First-principles data

amorphous HfO2 between Pt(111) electrodes, Pt atom (bonded to 9 Pt at 2.69 to 2.92 Å and 2 Hf at 2.98 to 3.46 Å; in the electrode's outer plane) in a stack by LAK ΔSCF on r2SCAN geometries (remark: atoms' shifts narrowly missed their lab check; one small model of the interface; the stack has a lower, rebuilt form) => Pt 4f binding energy shift relative to the average peak position in the electrode interior -0.06 eV
Pt(111)/amorphous SiO2/Pt(111) stack, Pt atom (bonded to 1 O at 2.00 Å and 9 Pt at 2.72 to 2.86 Å; in the electrode's outer plane) in a stack by PBEsol ΔSCF on r2SCAN geometries (remark: atoms' shifts narrowly missed their lab check; one small model of the interface; the stack has a lower, rebuilt form) => Pt 4f binding energy shift relative to the average peak position in the electrode interior 0.29 eV, platinum 4f binding energy shift excluding final-state screening, measured from the average line inside the electrode 0.19 eV, final-state (screening) contribution to the Pt 4f binding-energy shift, referenced to the electrode-interior average 0.10 eV
Pt(111)/amorphous Al2O3/Pt(111) stack, Pt atom (bonded to 9 Pt at 2.70 to 2.92 Å; in the electrode's outer plane) in a stack by r2SCAN ΔSCF (remark: atoms' shifts narrowly missed their lab check; one small model of the interface) => Pt 4f binding energy shift relative to the average peak position in the electrode interior -0.44 eV
amorphous ZrO2 between Pt(111) electrodes, Pt atom (bonded to 12 Pt at 2.74 to 2.83 Å; 4.6 Å into the electrode from the electrode's outer plane) in a stack by LAK ΔSCF on r2SCAN geometries (remark: atoms' shifts narrowly missed their lab check; one small model of the interface) => Pt 4f binding energy shift relative to the average peak position in the electrode interior 0.01 eV